| compound | symmetry | system | method | formation enthalpy [eV] |
|---|---|---|---|---|
| Sc6TeO12 | R-3, no. 148 | neutral V_Sc center, Sc-rich | r2SCAN meta-GGA | 13.61 |